NaZnSnAs (space group P2<sub>1</sub>2<sub>1</sub>2<sub>1</sub>, orthorhombic) by r²SCAN → shear modulus G 29 GPa, modulus of elasticity in tension 71 GPa
Tc (space group P6<sub>3</sub>/mmc, hexagonal) by r²SCAN → shear modulus G 153 GPa, modulus of elasticity in tension 396 GPa; vs experiment: Tc (hcp, P63/mmc): shear modulus 122 GPa (polycrystal, 298 K), Young's modulus 322 GPa
MgPtO<sub>3</sub> (space group R-3, rhombohedral) by r²SCAN → shear modulus G 75 GPa, modulus of elasticity in tension 198 GPa
MgSb<sub>2</sub> (space group I4<sub>1</sub>22, tetragonal) by r²SCAN+rVV10 → shear modulus G 14 GPa, modulus of elasticity in tension 37 GPa
Cs<sub>5</sub>Ta<sub>4</sub>ReOF<sub>28</sub> (space group P1, triclinic) by r²SCAN+rVV10 → shear modulus G 7 GPa, modulus of elasticity in tension 18 GPa
Ba2Mg2TiP4 (space group P42/mcm) by r²SCAN+rVV10 → shear modulus G 20 GPa, modulus of elasticity in tension 53 GPa
Sc<sub>2</sub>NbN<sub>3</sub> (space group I4/mmm, tetragonal) by r²SCAN → shear modulus G 179 GPa, modulus of elasticity in tension 434 GPa
Cu<sub>13</sub>Mg<sub>6</sub>Co<sub>3</sub>RhSb<sub>3</sub>O<sub>26</sub> (space group C2, monoclinic) by r²SCAN+U → shear modulus G 59 GPa, modulus of elasticity in tension 156 GPa
Ca<sub>2</sub>HfO<sub>4</sub> (space group Pbam, orthorhombic) by r²SCAN → shear modulus G 76 GPa, modulus of elasticity in tension 192 GPa
Ru2ZrGe (space group Fm-3m) by r²SCAN+rVV10 → shear modulus G 110 GPa, modulus of elasticity in tension 284 GPa
GaAlP2 (space group P63mc) by r²SCAN → shear modulus G 54 GPa, modulus of elasticity in tension 134 GPa
PtTiO<sub>4</sub> (space group I4<sub>1</sub>md, tetragonal) by r²SCAN → shear modulus G 88 GPa, modulus of elasticity in tension 236 GPa